Simulation summary

1. B₆Nb₂Ta₂Ti (space group Cmmm): r2SCAN meta-GGA bulk modulus B 281 GPa
2. Nb₅Se₈Sn (space group C2/m): r2SCAN meta-GGA elastic constant C11 116 GPa, elastic constant C12 36.0 GPa, elastic constant C13 42.2 GPa, elastic constant C22 158 GPa, elastic constant C23 48.2 GPa, elastic constant C33 126 GPa
3. CaPdPt (space group Imma): r2SCAN meta-GGA σ_abs/V for a small spherical nanoparticle in water at λ = 400–700 nm 21 μm²/μm³, σ_abs/V for a small spherical nanoparticle in water at λ = 700–1350 nm 4.5 μm²/μm³
4. NiCrSbO6 (space group P42nm): HSE06 hybrid DFT computed E_g (direct) 1.05 eV, computed E_gap with SO coupling 0.95 eV